Computed values

Formula & Symmetry & Functional & Result \\
\hline
tetragonal CaCu$_2$Zn$_2$B & #123 & GGA-PBEsol & lowest ω$_{opt}$(Γ) (< 0 if imaginary) -95.46 cm-1 \\
tetragonal ordered Sn$_{0.2}$Si$_{0.8}$C & #82 & GGA-PBEsol & computed smallest direct gap 2.054 eV \\